Q: What does DFT (r2SCAN) give for TaMnRuGa [F-43m]?
A: The volume per atom is 14.6 Å3/atom.